DFT results

formula  case  method  remark  quadrupole coupling C_Q of ⁶⁷Zn [MHz]
amorphous InGaZnO4 generated with a cooling rate of 270 K/ps  Zn atom (bonded to 3 O; 2.97 Å from the defect) at interstitial H (charge +1; as a hydroxyl; nearest metals Ga at 2.5 Å, In at 2.7 Å, Zn at 3.0 Å, In at 3.2 Å and Ga at 3.6 Å)  HSE06 on r2SCAN geometries  such values missed their lab check; a learned potential made the glass  48.0